Computed values

Within rev-vdW-DF2//r2SCAN+rVV10, an inhibitor layer of HCOOH (bound by HCOOH + OH* → CHO2* + H2O) on amorphous SiO2 with 4.1×10¹⁴ OH/cm² (1.45 nm² surface unit cell) (remark: r2SCAN+rVV10 missed its lab check on layers' densities and losses; one patch of a glass that a learned potential made; the full layer is unfavourable at 200 °C and 100 Pa; the slab has a lower form) is found to have a mean reaction energy of the molecules added between 3.4 and 4.1 per nm² of 0.50 eV.